DFT results

| Crystal | Symmetry | Method | Remark | Result | experiment |
|---|---|---|---|---|---|
| Na₂CaVCl₆ | R3, no. 146 | r2SCAN+U | - | volume magnetization μ_0M 0.14 T | - |
| HfF4 | C2/c | r2SCAN + SOC | - | bandgap (r2SCAN, SOC included) 6.14 eV | - |
| CoMn₂O₄ | I4₁/amd, no. 141 | HSE06 | - | computed E_g^dir 2.72 eV | - |
| La₃Co₂Si₂N₃ | I4/mmm, no. 139 | r²SCAN | - | R(450 nm) 31 %; R(550 nm) 34 %; R(633 nm) 36 %; R(650 nm) 35 % | - |
| LaTa₂Ni₉ | R3̄m, no. 166 | r²SCAN | - | mean La Bader volume 18.2 Å³; mean Ta Bader volume 14.5 Å³; mean Ni Bader volume 12.3 Å³ | - |
| MnAu₂Zn₂ | C2/m, no. 12 | r²SCAN | - | abs(C_Q) for Zn 6.06 MHz; highest-frequency Zn NQR line 1.82 MHz | - |
| Rb₂UO₂Cl₄·2H₂O | P1̄, no. 2 | HSE06 | - | computed E_g^dir 4.27 eV; computed band gap in the presence of spin-orbit coupling 3.94 eV; computed minimum vertical band gap in the presence of SOC 3.97 eV | - |
| CaAgAs | P6₃mc, no. 186 | r²SCAN | - | mean Ca Bader volume 14.0 Å³; mean Ag Bader volume 22.9 Å³; mean As Bader volume 29.4 Å³ | - |
| SrLa₄Te₅ | C2/m, no. 12 | r2SCAN+rVV10 | - | R(450 nm) 16 %; R(550 nm) 14 %; R(633 nm) 22 %; R(650 nm) 23 % | - |
| Sn | I4₁/amd, no. 141 | r²SCAN | elastically unstable | theoretical density 6.95 g/cm³ | Sn (phase not stated): density = 7.3 g/cm³ (293 K, higher of two allotrope values) |
| cubic double perovskite Cs₂AgInBr₆ | - | r2SCAN+rVV10 | - | n-type DOS effective mass 0.21 m0; effective density of states in the conduction band at room temperature 2.4e+18 per cm³; energy separation to the next conduction band 4.23 eV; hole effective mass m_p* 0.64 m0; density of states effective mass of holes 4.0 m0; VB effective density of states at room temperature 2e+20 per cm³ | - |
| La₆MgFe₂ | Immm, no. 71 | r²SCAN | - | net magnetic moment μ 0.04 μB/atom | - |
| Ba₁₄SrPt | Amm2, no. 38 | r²SCAN | - | heat of formation -0.08 eV atom⁻¹ | - |
| WCoRu | Ima2, no. 46 | r²SCAN | - | volume magnetization μ_0M 0.15 T; spin polarisation at the Fermi level 13 % | - |
| FeSbO4 | I-4m2 | r2SCAN+U | - | volume per atom 12.4 A^3/atom | - |
| Ag₅BiTe₄ | Pmmn, no. 59 | r2SCAN+rVV10 | - | computed E_g^dir 0.34 eV; computed band gap in the presence of spin-orbit coupling 0.15 eV | - |
| TmFe₂O₄ | C2/m, no. 12 | r2SCAN+U | - | total mag. moment w/o 4f contribution 0.00 μB per formula unit | - |
| HfP2O6F2 | P-3m1 | r2SCAN+rVV10 | - | P–O nearest-neighbor distance 1.51 Å; P–F nearest-neighbor distance 1.55 Å; Hf–O nearest-neighbor distance 2.05 Å | - |
| Ag₄SF₂ | P2/m, no. 10 | HSE06 | - | computed E_gap 0.00 eV | - |
| SOCl₂ | P2₁/c, no. 14 | r2SCAN+rVV10 | - | conduction-band effective mass 4.40 m0 | - |
| NbRh₆Ir₂ | C2/m, no. 12 | r²SCAN | - | hyperbolic bandwidth 0.00 eV; absorptive part ε_2 of the interband dielectric function averaged from 800 to 2500 nm 104 | - |
| GdInO₃ | Pnma, no. 62 | r²SCAN | - | conduction-band effective mass 0.41 m0 | - |
| Hf₂NbRu₃ | P4/mmm, no. 123 | r²SCAN | - | optical dielectric constant (real part, 633 nm) 12; imaginary dielectric function ε_2(633 nm) 23 | - |
| Zr₅AgIn₄ | P4/mmm, no. 123 | r²SCAN | - | free-carrier plasma frequency 3.87 eV; √⟨v_F²⟩ 4.74 ×10⁵ m/s; figure of merit ρ_0λ 16.6 ×10⁻¹⁶ Ω m²; min. plasma freq. 2.32 eV; largest principal value of ω_p 4.44 eV; best-axis ρλ 12.7 ×10⁻¹⁶ Ω m² | - |
| ScPSe₃S | P1̄, no. 2 | r2SCAN+rVV10 | - | m_h* (9° from b) 1.0 m0; hole effective mass along a direction 10° from [101̄] 1.8 m0; hole effective mass along a direction 18° from [101] 4.6 m0 | - |
| C₁₂H₁₂CaN₂O₈ | P2₁/c, no. 14 | r2SCAN + SOC | - | spin splitting of the valence band 0.00 meV; spin-splitting parameter α of the valence band 0.00 eV Å; spin splitting Δ_CB 0.00 meV; coefficient α of the linear-in-k spin splitting in the conduction band 0.00 eV Å | - |
| MgNi₇Sb₂ | I4/mmm, no. 139 | r²SCAN | - | heat of formation -0.02 eV atom⁻¹ | - |
| Sr₅Zn₂Al | I4/mcm, no. 140 | r²SCAN | - | elastic modulus c11 37.6 GPa; elastic modulus c12 17.0 GPa; elastic modulus c13 16.9 GPa; elastic modulus c33 36.3 GPa; elastic modulus c44 18.3 GPa; elastic modulus c66 14.3 GPa | - |
| Cr₄GeC₂S | P6̄m2, no. 187 | r²SCAN | - | heat of formation -0.24 eV atom⁻¹ | - |
| CsCaCuH₄ | P2₁/m, no. 11 | r2SCAN shifted to the HSE06 gap | - | direct absorption onset at α = 1 μm⁻¹ 3.80 eV; computed onset–gap separation (E_onset − E_gap) 0.37 eV; direct absorption onset at α = 10 μm⁻¹ 4.12 eV; direct optical absorption coefficient α at λ = 589 nm 0.00 per μm; η_max of an ideal 0.5 μm thick solar cell (direct transitions only) 0.2 % | - |
| K₂CaNpSe₄ | P2/m, no. 10 | r2SCAN+rVV10 | - | μ_Np 3.06 μB | - |
| Ca₃MgAl₃Ge₂ | P6̄2m, no. 189 | r²SCAN | - | free-carrier plasma frequency 3.09 eV; √⟨v_F²⟩ 5.34 ×10⁵ m/s; figure of merit ρ_0λ 29.5 ×10⁻¹⁶ Ω m²; min. plasma freq. 3.07 eV; largest principal value of ω_p 3.14 eV; best-axis ρλ 26.0 ×10⁻¹⁶ Ω m² | - |